When ZnBeSiO4 in R-3 is calculated with r2SCAN meta-GGA, the shear modulus is 59 GPa and the E is 156 GPa. We ran r2SCAN meta-GGA on Rb2WO3(TeO3) in R3m and found that its shear modulus is 21 GPa and its E is 54 GPa. We ran r2SCAN meta-GGA on BaMgPt2O6 in P-31m and found that its shear modulus is 38 GPa and its E is 100 GPa. We ran r2SCAN meta-GGA on Mg2MnAu3Sb3 in I-4m2 and found that its shear modulus is 27 GPa and its E is 73 GPa. We ran DFT (PBEsol) on scandium monoxide in P6_3/mmc and found that its shear modulus is 131 GPa and its E is 321 GPa. We ran r²SCAN+rVV10 on LaO(O3) in Pmn2_1 and found that its shear modulus is 39 GPa and its E is 103 GPa. When ThCu5Sn in Pnma is calculated with r²SCAN+rVV10, the shear modulus is 53 GPa and the E is 141 GPa. We ran r²SCAN+U on Han purple (BaCuSi2O6) in I4/mmm and found that its shear modulus is 31 GPa and its E is 84 GPa.